Simulation summary

When a neutral O vacancy (site 2 of 3) in Al2O3 (R3m) (35-atom cell) is calculated with PBE, the mean radial shift ⟨Δr⟩ of the defect's first neighbours (negative if inward) is -0.105 angstrom and the max. displacement of host atoms is 0.685 angstrom.

When the neutral point defect v_{Mo} in WMoTe4 (P-6m2, no. 187) (calculated in a cell of 24 atoms) is calculated with rev-vdW-DF2, the mean radial shift ⟨Δr⟩ of the defect's first neighbours (negative if inward) is -0.069 angstrom and the max. displacement of host atoms is 0.083 angstrom.

When the neutral point defect v_{Mg} in LiSr4Mg (I422, no. 97) (calculated in a cell of 24 atoms) is calculated with PBEsol, the mean radial shift ⟨Δr⟩ of the defect's first neighbours (negative if inward) is 0.036 angstrom and the max. displacement of host atoms is 0.268 angstrom.

When a neutral Sn vacancy in ZnSnN2 (R3m) (28-atom cell) is calculated with PBEsol, the mean radial shift ⟨Δr⟩ of the defect's first neighbours (negative if inward) is 0.183 angstrom and the max. displacement of host atoms is 0.303 angstrom.

When the neutral point defect v_{O} (site 5 of 6) in Ga3AlO6 (Cm, no. 8) (calculated in a cell of 30 atoms) is calculated with PBEsol, the mean radial shift ⟨Δr⟩ of the defect's first neighbours (negative if inward) is -0.035 angstrom and the max. displacement of host atoms is 0.404 angstrom.

When a neutral Zn vacancy in Cu2ZnSnS4 (I-42m) (32-atom cell) is calculated with PBEsol, the mean radial shift ⟨Δr⟩ of the defect's first neighbours (negative if inward) is -0.114 angstrom and the max. displacement of host atoms is 0.116 angstrom.

We ran PBEsol on a neutral O vacancy (4-fold site) in ZnSiO3 (R32) (40-atom cell) and found that its mean radial shift ⟨Δr⟩ of the defect's first neighbours (negative if inward) is -0.224 angstrom and its max. displacement of host atoms is 0.616 angstrom.

When the neutral point defect v_{Zn} in ZnSiN2 (P3m1, no. 156) (calculated in a cell of 36 atoms) is calculated with PBE, the mean radial shift ⟨Δr⟩ of the defect's first neighbours (negative if inward) is 0.005 angstrom and the max. displacement of host atoms is 0.089 angstrom.

When the neutral point defect Hf_{Zr} in HfZrMo2Si2 (Pmc21, no. 26) (calculated in a cell of 24 atoms) is calculated with r2SCAN, the mean radial shift ⟨Δr⟩ of the defect's first neighbours (negative if inward) is -0.008 angstrom and the max. displacement of host atoms is 0.010 angstrom.

When the neutral point defect Au_{Sb} in AuSn2Sb2 (P-1, no. 2) (calculated in a cell of 30 atoms) is calculated with PBEsol (remark: doubtful: the result may have an error that comes from the set-up or the analysis), the mean radial shift ⟨Δr⟩ of the defect's first neighbours (negative if inward) is 0.070 angstrom.

We ran PBE on the neutral point defect Ga_{Al} (site 2 of 2) in Ga3AlSb4 (Pm, no. 6) (calculated in a cell of 32 atoms) and found that its mean radial shift ⟨Δr⟩ of the defect's first neighbours (negative if inward) is -0.004 angstrom and its max. displacement of host atoms is 0.006 angstrom.

We ran PBEsol on the neutral point defect v_{Rh} (next to 10 Pt and 2 Rh) in Pt5Rh3 (I4/mmm, no. 139) (calculated in a cell of 32 atoms) and found that its mean radial shift ⟨Δr⟩ of the defect's first neighbours (negative if inward) is -0.039 angstrom and its max. displacement of host atoms is 0.053 angstrom.

When the neutral point defect v_{Te} in cubic GeTe (Fm-3m, no. 225) (calculated in a cell of 32 atoms) is calculated with PBEsol, the mean radial shift ⟨Δr⟩ of the defect's first neighbours (negative if inward) is -0.045 angstrom and the max. displacement of host atoms is 0.045 angstrom.

When a neutral Ti-on-W antisite in TiWCu (P3m1) (27-atom cell) is calculated with PBE, the mean radial shift ⟨Δr⟩ of the defect's first neighbours (negative if inward) is 0.004 angstrom and the max. displacement of host atoms is 0.068 angstrom.

We ran LDA on the neutral point defect v_{Si} (next to 2 Co, 1 Pd, 1 Ru and 6 Si) in RuCoPd2Si8 (P2/m, no. 10) (calculated in a cell of 24 atoms) and found that its mean radial shift ⟨Δr⟩ of the defect's first neighbours (negative if inward) is -0.008 angstrom and its max. displacement of host atoms is 0.161 angstrom.

When a neutral Sb vacancy (5-fold site) in SrCu2Sb2 (P4/nmm) (30-atom cell) is calculated with PBE, the mean radial shift ⟨Δr⟩ of the defect's first neighbours (negative if inward) is -0.340 angstrom and the max. displacement of host atoms is 0.465 angstrom.